Simulation summary

TiVSTe3 (P3m1, #156) was studied in r²SCAN+rVV10, where its cell volume per atom equals 25 Å^3/atom.
Al2SnSi3O11 (P1, #1) was studied in r²SCAN+D3(BJ), where its cell volume per atom equals 13 Å^3/atom.
TaMoAuAl5 (Pmm2, #25) was studied in AM05, where its cell volume per atom equals 15 Å^3/atom.
Within r²SCAN+D3(BJ)-ATM, SnH2Br2 (C2/c) is found to have a cell volume per atom of 23 Å^3/atom.
CuSnOS (P4/nmm) was studied in rev-vdW-DF2, where its cell volume per atom equals 20 Å^3/atom.
LaAu4Al3 (P4/mmm) was studied in TM, where its cell volume per atom equals 20 Å^3/atom.
ZrFe6Ge4Si2 (P6/mmm, #191) was studied in PET-OMat-S (machine-learned potential), where its cell volume per atom equals 13 Å^3/atom.
W2ZrS5Te (P3m1, #156) was studied in GFN1-xTB (tight binding) (remark: doubtful: it relaxed to a cell whose proportions differ from the given one's by over 8%), where its cell volume per atom equals 19 Å^3/atom.